Simulation summary

Calculations on an In atom (neighbours O at 2.09, 2.17, 2.20, 2.23 and 2.56 Å; nearest metal Ga at 2.95 Å; 1.97 Å from the defect) at an O vacancy (charge +1; the missing O was bonded to 2 In and 1 Ga; nearest metals In at 2.0 Å, Ga at 2.0 Å, In at 2.7 Å, Ga at 2.9 Å and Zn at 3.3 Å) in low-density non-crystalline InGaZnO4 (mass density 5.53 g/cm³) with DFT (r2SCAN) (remark: a learned potential made the glass; this form is never the stable one in HSE06) yield a net s spin on the atom (in its PAW sphere) of 0.049 electrons, a net p spin on the atom (in its PAW sphere) of 0.057 electrons and a net d spin on the atom (in its PAW sphere) of 0.014 electrons.